Calculated properties

compound  space group  system  method  result
RhNiCu6  P4/mmm  neutral H interstitial, 32-atom cell  GAM  DOS near E_F (about ±0.4 eV) 0.688 states/eV per atom
cubic BiPdS  P213  iodine dopant on a sulfur site, 1 in 8  DFT-HSE06  DOS near E_F (about ±0.4 eV) 0.250 states/eV per atom
orthorhombic AgCo3Nb2  Ama2  neutral silver antisite on the cobalt site (site 1 of 3), 36-atom cell  DFT-PBEsol  DOS near E_F (about ±0.4 eV) 1.196 states/eV per atom
tetragonal ordered YZn2Ga0.5Al1.5  P-4m2  neutral yttrium interstitial, 30-atom cell  HISS  DOS near E_F (about ±0.4 eV) 0.243 states/eV per atom
monoclinic Pd3Pt2Y  C2/m  -  DFT-PBEsol  DOS near E_F (about ±0.4 eV) 0.821 states/eV per atom
monoclinic In5Zn2Zr3Hf  Pm  -  DFT-r2SCAN  DOS near E_F (about ±0.4 eV) 0.389 states/eV per atom; Voigt–Reuss–Hill shear modulus 58.16 GPa; VRH-averaged elastic modulus E 145.8 GPa; mixing enthalpy with respect to P2/m Zr4Zn2In5 and P2/m Hf4Zn2In5 -2.297 meV per atom; Poisson's ratio from the Hill-averaged bulk and shear moduli 0.254; polycrystalline P-wave velocity 4.573 km/s
orthorhombic In5Rh  Pmma  neutral interstitial nitrogen, 24-atom cell  vdW-DF2  DOS near E_F (about ±0.4 eV) 0.389 states/eV per atom
monoclinic Nb5Ta2  C2/m  neutral niobium antisite on the tantalum site, 28-atom cell  r2SCAN+SOC  DOS near E_F (about ±0.4 eV) 1.303 states/eV per atom
monoclinic ordered Mg0.5Zn0.5La2Ag  C2/m  -  DFT-r2SCAN  DOS near E_F (about ±0.4 eV) 1.012 states/eV per atom
CoSn2  I4/mcm  -  HISS  DOS near E_F (about ±0.4 eV) 0.282 states/eV per atom
tetragonal Mo3WTa  I4mm  niobium dopant on a tungsten site, 1 in 5  r2SCAN+SOC  DOS near E_F (about ±0.4 eV) 0.403 states/eV per atom
rhombohedral Cr2NbHf2N5  R3m  -  DFT-r2SCAN  DOS near E_F (about ±0.4 eV) 0.302 states/eV per atom; spin polarization P close to the Fermi level 16.75 %; highest spin magnetic moment among all atomic sites 2.604 μB